First-principles data

According to r2SCAN+rVV10, the reaction O-H* + Hf(NMe2)4 → O-Hf(NMe2)3* + HNMe2 (Hf(NMe2)4 = tetrakis(dimethylamido)hafnium) at a full inhibitor layer of (dimethylamino)dimethyl(octyl)silane (bound by SiMe2(nOct)(NMe2) + H* → SiC10H23* + C2H7N; 2.8 per nm²), less one molecule per cell, on amorphous SiO2 with 4.1 OH per 100 Å² of surface (1.45 nm² supercell) (remark: one patch of a glass that a learned potential made; the reference layer relaxed to a lower form; the slab has a lower form) has a Bader charge on the reacting O atom in the transition state of -1.52 e, a Bader charge on the reacting H atom in the transition state of 0.59 e, a Bader charge on the reacting Hf atom in the transition state of 2.42 e and a Bader charge on the reacting N atom in the transition state of -1.26 e.

At the r2SCAN+rVV10 level, the reaction [C3H7O]* + HfCl4 → Cl* + [C3H7O]HfCl3 at a full inhibitor layer of isopropanol (bound by iPrOH + OH* → C3H7O* + H2O; 5.0 per nm²) on amorphous HfO2 with 6.7 OH per 100 Å² of surface (1.19 nm² supercell) (remark: one patch of a glass that a learned potential made; other bonds change too) shows a Bader charge on the reacting O atom in the transition state of -1.21 e and a Bader charge on the reacting Cl atom in the transition state of -0.73 e.

At the r2SCAN+rVV10 level, the reaction O-H* + InCp → O-In* + CpH (InCp = (cyclopentadienyl)indium) at a full inhibitor layer of (dimethylamino)trimethylsilane (bound by SiMe3(NMe2) + H* → SiC3H9* + C2H7N; 2.7 per nm²) on amorphous Al2O3 with 7.2 OH per 100 Å² of surface (1.11 nm² supercell) (remark: one patch of a glass that a learned potential made; the slab has a lower form) shows a Bader charge on the reacting O atom in the transition state of -1.59 e, a Bader charge on the reacting H atom in the transition state of 0.45 e, a Bader charge on the reacting In atom in the transition state of 0.78 e and a Bader charge on the reacting C atom in the transition state of -0.25 e.